Formula & System & Method & Remark & one third of the trace of the optical dielectric tensor \\
\hline
monoclinic P21/c HfO$_2$ co-doped with Mg (6.25%) and W (6.25%) on the cation sublattice & fully relaxed, single Hf$_{28}$Mg$_2$W$_2$O$_{64}$ SQS & DFT-LDA & not checked against measurements & 5.11 \\